| Formula | Space group | Theory | Enthalpy of formation [eV per atom] |
|---|---|---|---|
| Hg<sub>2</sub>AgSrF<sub>8</sub> | I-4m2 | r²SCAN | -2.13 |